Computed values

Fr3MoF8 (I-42m, tetragonal); r2SCAN+U; zz component of the Mo electric-field-gradient tensor in its principal axis system: 12.0 ×10²¹ V/m²; EFG asymmetry (Mo): 0.00; magnitude of e²qQ/h at the Mo site: 6.40 MHz; max. NQR freq. (Mo): 1.92 MHz
Bi2PuO4Te (P4/mmm, tetragonal); r2SCAN; Pu magnetic moment: 3.80 μ_B
Sr3Pd3In (Cmcm, orthorhombic); r2SCAN; unscreened free-carrier plasma energy ħω_p: 2.82 eV; lowest of the three principal unscreened plasma energies: 1.94 eV; energy of the lowest plasmon mode: 6.92 eV; −ε1/ε2 at 633 nm: 0.51; solar-weighted absorptance of an optically thick sample: 40 %; T_lum (film thickness 10 nm): 45 %
C6H4AgN3O3 (P2_1/c, monoclinic); r2SCAN+rVV10; convex hull distance ΔE_hull: 514 meV atom⁻¹; E_coh: 4.83 eV/atom; calculated density: 2.43 g/cm^3
TlSrPuBr6 (P-31c, trigonal); r2SCAN+U; formation energy from the elements: -1.90 eV/atom
La8Ag2Zn (C2/m, monoclinic); r2SCAN; free-carrier plasma frequency: 2.56 eV; √⟨v_F²⟩: 2.63 ×10⁵ m/s; figure of merit ρ0λ: 21.1 ×10⁻¹⁶ Ω m²; minimum plasma frequency: 2.49 eV; highest plasma frequency ωp in any direction: 2.64 eV; resistivity–mean free path product along the best axis: 20.2 ×10⁻¹⁶ Ω m²
Ba2AmSnO6 (Fm-3m, cubic); HSE06; calculated smallest direct band-gap energy Eg,dir: 2.71 eV
Ti3MnCu2Al3 (P-62m, hexagonal); r2SCAN; volume per atom: 14.5 A^3/atom
CsNbV2O8 (P2_1/m, monoclinic); r2SCAN; calculated band-gap energy: 2.98 eV
SrNiZnGa (R3m); r2SCAN; mean Bader atomic volume of strontium: 21.7 Å³; mean Bader atomic volume of nickel: 19.8 Å³; mean Bader atomic volume of zinc: 20.6 Å³; mean Bader atomic volume of gallium: 21.8 Å³
Pd4PtCu (P2/m); r2SCAN; net magnetic moment μ: 0.17 μB/atom
Nb4SnGeC2 (P-6m2, hexagonal); r2SCAN; formation energy from the elements: -0.54 eV/atom
AgZn2 (Fd-3m, cubic); r2SCAN; mean Bader atomic volume of silver: 18.2 Å³; mean Bader atomic volume of zinc: 13.3 Å³
CaFeB14 (Imma, orthorhombic); r2SCAN; convex hull distance ΔE_hull: 53 meV atom⁻¹; E_coh: 6.03 eV/atom; calculated density: 3.22 g/cm^3
Cs2PbBr2F2 (I4/mmm, tetragonal); r2SCAN+rVV10; m*_DOS (electrons): 1.2 m_0; conduction band effective density of states Nc at room temperature: 3.2e+19 per cm³; energy separation between the two lowest conduction bands: 0.00 eV; effective mass of a hole (m*h): 1.0 m_0; valence-band density-of-states effective mass: 2.1 m_0; effective density of states in the valence band at room temperature: 7.6e+19 per cm³
Hf2Ni2InBi (I-42d); r2SCAN shifted to the HSE06 gap; long-wavelength refractive index: 4.63; high-frequency relative permittivity: 21.4; n(589 nm): 4.60; birefringence Δn at long wavelengths: 0.024; optical anisotropy Δn (589 nm): 0.182; photon energy hν at the 1 per micron onset of direct absorption: 0.82 eV